Simulation summary

crystal  space group  system  method  remark  result
heterostructure of SiO2 on 4H-SiC with (11-20) substrate orientation  -  Si atom (bonded to 3 O at 1.61 to 1.67 Å and 1 Si at 2.37 Å; 1.1 Å from the defect's centre; 2.1 Å into the amorphous SiO2 from the interface) at an O vacancy (charge -2; 2.0 Å into the amorphous SiO2 from the interface) in a stack  r2SCAN ΔSCF on HSE06 geometries  atoms' shifts narrowly missed their lab check; one small model of the interface; its carriers may lie in a trap of the stack's own; the defect has rebonded away from its first site; the frozen core made Si's shifts 12% too large in test molecules; not converged with the cell's size  Si 2p BE shift vs. the same atom without the defect -2.76 eV
non-crystalline HfO2 layer over a non-crystalline SiO2 underlayer  -  Si atom (bonded to 4 O at 1.61 to 1.67 Å; 3.8 Å from the defect's centre; 0.8 Å into the amorphous SiO2 from the interface) at interstitial O (charge +2; 1.8 Å into the amorphous HfO2 from the interface) in a stack  r2SCAN ΔSCF on HSE06 geometries  atoms' shifts narrowly missed their lab check; one small model of the interface; includes a wider rearrangement of the stack; atoms move off their sites; the frozen core made Si's shifts 12% too large in test molecules  EB − ⟨EB⟩ for Si 2p (average taken inside the amorphous SiO2 without the defect) 0.66 eV
SiO2/Si0.75Ge0.25(110) stack with the Si0.75Ge0.25 coherently strained to silicon  -  Si atom (bonded to 4 O at 1.58 to 1.76 Å; 2.4 Å from the defect's centre; 6.0 Å into the amorphous SiO2 from the other interface) at interstitial H (charge +1; 4.9 Å into the amorphous SiO2 from the interface) in a stack  HSE06 ΔSCF  atoms' shifts narrowly missed their lab check; one small model of the interface; the frozen core made Si's shifts 12% too large in test molecules  Si 2p BE shift vs. the same atom without the defect 2.00 eV
Si4O5N2 on Si(001)  -  Si atom (bonded to 1 H at 1.49 Å and 3 Si at 2.29 to 2.34 Å; bonded to the added H; 0.9 Å into the Si from the interface) at interstitial H (charge -1; 1.0 Å into the Si from the interface) in a stack  HSE06 ΔSCF  atoms' shifts narrowly missed their lab check; one small model of the interface; a bond of the stack has broken; the frozen core made Si's shifts 12% too large in test molecules  Si 2p core-level shift relative to the mean binding energy inside defect-free Si -0.65 eV
ZrO2/SiO2 on Si(001)  -  Si atom (bonded to 2 O at 1.63 to 1.64 Å and 2 Si at 2.32 to 2.36 Å; 5.8 Å from the defect's centre; 0.5 Å into the Si from the Si/SiO2 interface at the channel's upper face) at interstitial H (charge -1; 2.8 Å into the amorphous SiO2 from the Si/SiO2 interface at the channel's upper face) in a stack  HSE06 ΔSCF  atoms' shifts narrowly missed their lab check; one small model of the interface; atoms move off their sites; the frozen core made Si's shifts 12% too large in test molecules  Si 2p core-level shift relative to the mean binding energy inside defect-free Si 1.59 eV
Si3N4 with an overlayer of SiO2  -  Si atom (bonded to 1 O at 1.64 Å and 3 N at 1.71 to 1.77 Å; 3.1 Å from the defect's centre; 1.7 Å into the amorphous Si3N4 from the interface) at an N dangling bond (backed by two Si) with Se in place of the N (charge +1; spin moment 1 μB; 4.2 Å into the amorphous Si3N4 from the interface) in a stack  HSE06 ΔSCF  atoms' shifts narrowly missed their lab check; one small model of the interface; the mean of any spin-split line; the frozen core made Si's shifts 12% too large in test molecules  EB − ⟨EB⟩ for Si 2p (average taken inside the amorphous Si3N4 without the defect) 0.88 eV
4H-SiC  P63mc  Be(C) center, 4H polytype, charge +4, on the C site with 4 Si at 1.89 Å, atom: Si with 3 C at 1.82 to 1.89 Å and 1 Be at 2.32 Å, 2.1 Å from the defect  r2SCAN ΔSCF  such values missed their lab check; the frozen core may make Si's shifts 10 to 20% too large  Si 2p core-level shift relative to the same site in the perfect crystal 1.85 eV; Si 2p core-level shift with respect to the site-averaged pristine bulk value 1.87 eV; initial-state term of ΔEB(Si 2p) (defective minus perfect crystal, same site) 2.24 eV; final-state relaxation contribution to the Si 2p BE shift from the perfect-lattice value at the same site -0.39 eV
HfO2/SiO2/Si(001)  -  Si atom (bonded to 1 O at 1.68 Å and 3 Si at 2.39 to 2.54 Å; 1.3 Å from the defect's centre; 0.4 Å into the Si from the Si/SiO2 interface at the channel's lower face) at an O vacancy (charge 0; 0.2 Å into the Si from the Si/SiO2 interface at the channel's lower face) in a stack  HSE06 ΔSCF  atoms' shifts narrowly missed their lab check; one small model of the interface; the frozen core made Si's shifts 12% too large in test molecules  Si 2p BE shift vs. the same atom without the defect -0.68 eV
SiO2 on Si(001) (model 2)  -  Si atom (bonded to 1 O at 1.68 Å and 3 Si at 2.36 to 2.38 Å; 1.9 Å from the defect's centre; 2.6 Å into the Si from the interface) at a regular Si-Si bond with added Cl (charge 0; spin moment 1 μB; 1.0 Å into the Si from the interface) in a stack  r2SCAN ΔSCF on HSE06 geometries  atoms' shifts narrowly missed their lab check; one small model of the interface; the mean of any spin-split line; the named bond stays whole, and another breaks; the frozen core made Si's shifts 12% too large in test molecules  Si 2p BE shift vs. the same atom without the defect 0.08 eV
HfO2/SiO2 on Si0.75Ge0.25(001) strained to Si  -  Si atom (bonded to 1 H at 1.48 Å, 2 Si at 2.35 Å and 1 Ge at 2.39 Å; bonded to the added H; 1.6 Å into the Si0.75Ge0.25 from the Si0.75Ge0.25/SiO2 interface at the channel's upper face) at a Si vacancy with added 2 H (charge -1; spin moment 1 μB; 2.5 Å into the Si0.75Ge0.25 from the Si0.75Ge0.25/SiO2 interface at the channel's upper face) in a stack  HSE06 ΔSCF  atoms' shifts narrowly missed their lab check; one small model of the interface; the alloy is an ordered stand-in; the mean of any spin-split line; the frozen core made Si's shifts 12% too large in test molecules  ΔBE(Si 2p) vs. the interior average of defect-free Si0.75Ge0.25 -0.45 eV
SiO2/GaN (polar faces)  -  Si atom (bonded to 3 O at 1.60 to 1.97 Å and 1 Si at 2.39 Å; 0.9 Å from the defect's centre; 2.0 Å into the amorphous SiO2 from the interface at the N face (000-1) of GaN) at an O vacancy (charge 0; 2.7 Å into the amorphous SiO2 from the interface at the N face (000-1) of GaN) in a stack  r2SCAN ΔSCF on HSE06 geometries  atoms' shifts narrowly missed their lab check; one small model of the interface; the frozen core made Si's shifts 12% too large in test molecules  EB − ⟨EB⟩ for Si 2p (average taken inside the amorphous SiO2 without the defect) -0.24 eV
diamond cubic Si  -  Pt(Si)-Na(i), charge -1, atom: Si with 3 Si at 2.28 to 2.48 Å, 1 Pt at 2.36 Å and 1 Na at 2.54 Å, 2.4 Å from the defect  PBEsol ΔSCF on r2SCAN geometries  such values missed their lab check; the ground state's spin is unsure; one k-point can split like atoms by about 0.3 eV; the frozen core may make Si's shifts 10 to 20% too large  Si 2p core-level shift relative to the perfect crystal -0.49 eV
Si3N4/Al0.25Ga0.75N (polar faces)  -  Si atom (bonded to 4 N at 1.70 to 1.78 Å; 3.4 Å from the defect's centre; 3.2 Å into the amorphous Si3N4 from the interface at the N face (000-1) of Al0.25Ga0.75N) at an N vacancy (charge +1; 4.0 Å into the amorphous Si3N4 from the interface at the N face (000-1) of Al0.25Ga0.75N) in a stack  HSE06 ΔSCF  atoms' shifts narrowly missed their lab check; one small model of the interface; the frozen core made Si's shifts 12% too large in test molecules  EB − ⟨EB⟩ for Si 2p (average taken inside the amorphous Si3N4 without the defect) 0.41 eV
monoclinic ZrO2  -  Cl(O)-Si(Zr), charge +1, on the O site with 3 Zr at 2.05 to 2.16 Å, atom: Si with 5 O at 1.71 to 1.86 Å and 1 Cl at 2.32 Å, part of the defect  r2SCAN ΔSCF  such values missed their lab check; the frozen core may make Si's shifts 10 to 20% too large  Si 2p core-level shift with respect to Si_Zr in the 0 charge state 0.36 eV; Si 2p initial-state CLS vs. Si_Zr (q = 0) 0.62 eV; final-state relaxation contribution to the Si 2p BE shift (reference: Si on the Zr sublattice at charge 0) -0.26 eV
strained Si pseudomorphic on Si0.75Ge0.25(001)  -  Si atom (bonded to 4 Si at 2.36 to 2.37 Å; 4.1 Å from the defect's centre; 0.7 Å into the Si from the interface) at interstitial H (charge +1; 1.3 Å into the Si from the interface) in a stack  PBEsol ΔSCF on HSE06 geometries  atoms' shifts narrowly missed their lab check; one small model of the interface; the frozen core made Si's shifts 12% too large in test molecules  Si 2p BE shift vs. the same atom without the defect 0.24 eV; initial-state contribution to the Si 2p core-level shift relative to the same atom without the defect 0.25 eV; ΔEB^final(Si 2p), screening term only, vs. the same atom without the defect -0.01 eV
amorphous Al2O3 on amorphous SiO2  -  Si atom (bonded to 4 O at 1.60 to 1.62 Å; 3.4 Å from the defect's centre; 4.1 Å into the amorphous SiO2 from the interface) at interstitial H (charge +1; 3.3 Å into the amorphous SiO2 from the interface) in a stack  r2SCAN ΔSCF on HSE06 geometries  atoms' shifts narrowly missed their lab check; one small model of the interface; the frozen core made Si's shifts 12% too large in test molecules  EB − ⟨EB⟩ for Si 2p (average taken inside the amorphous SiO2 without the defect) 0.78 eV
Hf0.5Zr0.5O2/SiO2/Si(001)  -  Si atom (bonded to 3 O at 1.62 to 1.63 Å and 1 Si at 2.35 Å; 2.1 Å from the defect's centre; 0.8 Å into the amorphous SiO2 from the SiO2/Hf0.5Zr0.5O2 interface nearest the channel's lower face) at an O vacancy (charge 0; 0.8 Å into the amorphous SiO2 from the SiO2/Hf0.5Zr0.5O2 interface nearest the channel's lower face) in a stack  HSE06 ΔSCF  atoms' shifts narrowly missed their lab check; one small model of the interface; atoms move off their sites; the frozen core made Si's shifts 12% too large in test molecules  Si 2p BE shift vs. the same atom without the defect -1.41 eV